DFT results

| Crystal | System | Functional | Remark | Result |
|---|---|---|---|---|
| the aqueous cleavage of the Ge-O bond of Ge(OH)3-OSi(OH)3 (a cluster model of SiGe's oxide) by H2O2 (keeping its O-O bond) | 3 further explicit waters, etchant at 1 mol/L, associative path | ωB97M-V/SMD//B3LYP-D4 | this method missed its lab check; the change with temperature is unreliable | Gibbs free energy barrier at 80 °C (largest rise from the reactants or any preceding minimum) 63.3 kJ/mol; base-10 logarithm of the per-bond Eyring rate in s⁻¹ at 80 °C and an etchant concentration of 1 mol L⁻¹ 3.5 |
| HF/AcOH-induced Si–O scission in SiF3-OSiH3 (a cluster mimicking SiO2) in aqueous medium | 3 further explicit waters, etchant at 1 mol/L, its parts already together, associative path | ωB97M-V/SMD//B3LYP-D4 | this method missed its lab check; the change with temperature is unreliable | Gibbs free energy barrier at 80 °C (largest rise from the reactants or any preceding minimum) 35.5 kJ/mol; log10 k (Eyring, per bond, k in s⁻¹, 80 °C, 1 M preassociated etchant) 7.6 |
| the aqueous oxidation of the Si-Ge bond of Si(SiH3)2(OH)-GeH3 (a cluster model of SiGe) by HO2⁻ | 3 further explicit waters, etchant at 1 mol/L, multistep oxidation | ωB97M-V/SMD//B3LYP-D4 | this method missed its lab check; the change with temperature is unreliable; ωB97M-V's barriers for Ge and SiGe are far above those from measured etch rates | Gibbs free energy barrier at 80 °C (largest rise from the reactants or any preceding minimum) 30.5 kJ/mol; base-10 logarithm of the per-bond Eyring rate in s⁻¹ at 80 °C and an etchant concentration of 1 mol L⁻¹ 8.4 |
| Si-N cleavage reaction in the SiN_x wet etch by aqueous H2SO4 (model cluster Si(NHSiH3)2(OH)-NHSiH3) | 3 further explicit waters, etchant at 1 mol/L, its parts already together, associative path | ωB97M-V/SMD//B3LYP-D4 | this method missed its lab check; the change with temperature is unreliable; ωB97M-V's Si-N barriers are far below those from measured etch rates | Gibbs free energy barrier at 80 °C (largest rise from the reactants or any preceding minimum) 30.8 kJ/mol; log10 k (Eyring, per bond, k in s⁻¹, 80 °C, 1 M preassociated etchant) 8.3; Gibbs free energy barrier at 160 °C (largest rise from the reactants or any preceding minimum) 47.8 kJ/mol; log10 k (Eyring, per bond, k in s⁻¹, 160 °C, 1 M preassociated etchant) 7.2 |
| Si-O hydrolysis step in acidic wet etching of SiO2 (modeled by the Si(OH)3-OSi(OH)3 cluster) with aqueous H3O⁺ | 2 further explicit waters, etchant at 1 mol/L, associative path | ωB97M-V/SMD//B3LYP-D4 | this method missed its lab check; the change with temperature is unreliable; probably too high, as the hydronium must stay beside the bond | Gibbs free energy barrier at 80 °C (largest rise from the reactants or any preceding minimum) 92.2 kJ/mol; base-10 logarithm of the per-bond Eyring rate in s⁻¹ at 80 °C and an etchant concentration of 1 mol L⁻¹ -0.8; Gibbs free energy barrier at 160 °C (largest rise from the reactants or any preceding minimum) 106.7 kJ/mol; base-10 logarithm of the per-bond Eyring rate in s⁻¹ at 160 °C and an etchant concentration of 1 mol L⁻¹ 0.1 |
| Si-O bond breaking by HF2⁻(aq) in SiO2 modeled as a Si(OH)3-OSi(OH)3 cluster | 3 further explicit waters, etchant at 1 mol/L, associative path | ωB97M-V/SMD//B3LYP-D4 | this method missed its lab check; the change with temperature is unreliable | Gibbs free energy barrier at 80 °C (largest rise from the reactants or any preceding minimum) 51.5 kJ/mol; base-10 logarithm of the per-bond Eyring rate in s⁻¹ at 80 °C and an etchant concentration of 1 mol L⁻¹ 5.2 |
| the aqueous cleavage of the Ge-Si bond of GeH2(SiH3)-SiH3 (a cluster model of SiGe) by HF with HCl | 3 further explicit waters, etchant at 1 mol/L, its parts already together, direct path with no adduct | ωB97M-V/SMD//B3LYP-D4 | this method missed its lab check; the change with temperature is unreliable; ωB97M-V's barriers for Ge and SiGe are far above those from measured etch rates | Gibbs free energy barrier at 80 °C (largest rise from the reactants or any preceding minimum) 180.6 kJ/mol; log10 k (Eyring, per bond, k in s⁻¹, 80 °C, 1 M preassociated etchant) -13.8 |
| the aqueous cleavage of the Si-Br bond of Si(SiH3)3-Br (a cluster model of silicon after a halogen's etch) by HF | no further explicit waters, etchant at 1 mol/L, direct path with no adduct | ωB97M-V/SMD//B3LYP-D4 | this method missed its lab check; the change with temperature is unreliable | Gibbs free energy barrier at 80 °C (largest rise from the reactants or any preceding minimum) 154.7 kJ/mol; base-10 logarithm of the per-bond Eyring rate in s⁻¹ at 80 °C and an etchant concentration of 1 mol L⁻¹ -10.0 |